DFT results

yttrium nickelate (R3c), on the lattice of BiNiO3 by PBEsol => mean distance to the closest neighbouring atom 2.025 Å, mean distance d_avg of the 6 nearest atoms from the Y site 2.334 Å
HfSnS4 (Cmmm), +1.5% biaxial strain in the (001) plane, other dimensions held by PBEsol => mean distance to the closest neighbouring atom 2.509 Å, minimum first-shell distance around S 2.498 Å, largest S–ligand distance in the first coordination shell 2.691 Å
Rb3Sb2Cl9 (P321), on the lattice of Cs3Sb2Cl9 by PBEsol => mean distance to the closest neighbouring atom 2.756 Å, mean distance d_avg of the 12 nearest atoms from the Rb site 3.782 Å
Ta4SeTe, sheet, +2.25% uniaxial strain in its plane, at right angles to a shortest lattice vector, other dimensions held by PBE => mean distance to the closest neighbouring atom 2.825 Å, out-of-plane distance between the outermost atoms 7.447 Å, minimum first-shell distance around Se 2.731 Å, largest Se–ligand distance in the first coordination shell 2.825 Å
Ti2CuAl (P4/mmm), +1% biaxial strain in the (001) plane, other dimensions held by r2SCAN => mean distance to the closest neighbouring atom 2.747 Å, minimum first-shell distance around Cu 2.691 Å, largest Cu–ligand distance in the first coordination shell 2.845 Å
Al2PAs (P3m1), +1.5% biaxial strain in the (0001) plane, other dimensions held by r2SCAN => mean distance to the closest neighbouring atom 2.417 Å, minimum first-shell distance around Al 2.385 Å, largest Al–ligand distance in the first coordination shell 2.469 Å
NbCr2RuCN (Pm), +2% biaxial strain in the (001) plane, other dimensions held by PBE => mean distance to the closest neighbouring atom 1.965 Å, minimum first-shell distance around Cr 1.823 Å, largest Cr–ligand distance in the first coordination shell 1.980 Å
TiW2NbO8 (Pmmm), +3% uniaxial strain along [010], other dimensions held by r2SCAN => mean distance to the closest neighbouring atom 2.006 Å, minimum first-shell distance around W 1.968 Å, largest W–ligand distance in the first coordination shell 2.056 Å